{"compound": "copper gold telluride (CuAu3Te2)", "space_group": "R-3m", "method": "r²SCAN+rVV10", "dNN(Au–Te) [Å]": 2.59, "dNN(Cu–Te) [Å]": 2.67}